DFT results

With r2SCAN+U, we obtain for B2 Ni1 O6 Zr1 in R-3 (remark: without LO-TO splitting) a highest zone-center phonon of 1234 cm⁻¹.

Calculations on Ca2Ge7O16 in P-4b2 with r²SCAN (remark: without LO-TO splitting) yield a highest zone-center phonon of 871 cm⁻¹.

With r2SCAN+U, we obtain for knebelite (MnFeSiO4) (remark: without LO-TO splitting) a highest zone-center phonon of 940 cm⁻¹.

Calculations on Ca1 O5 Te2 in P21/c with r²SCAN (remark: without LO-TO splitting) yield a highest zone-center phonon of 796 cm⁻¹.

With r²SCAN, we obtain for Al1 Gd3 O6 in Cmc21 (remark: without LO-TO splitting) a highest zone-center phonon of 744 cm⁻¹.

Calculations on Cu1 F4 Sr1 in I4/mcm with HSE (remark: without LO-TO splitting) yield a highest zone-center phonon of 492 cm⁻¹.

With HSEsol, we obtain for KTaO3 in Pm-3m (remark: without LO-TO splitting) a highest zone-center phonon of 546 cm⁻¹. In the lab, KTaO3 (Pm-3m) shows a highest zone-centre phonon of 838 cm⁻¹ (cubic perovskite, 295 K, infrared reflectance).

With HSE, we obtain for O4 Si1 Th1 in I41/amd (remark: without LO-TO splitting) a highest zone-center phonon of 928 cm⁻¹.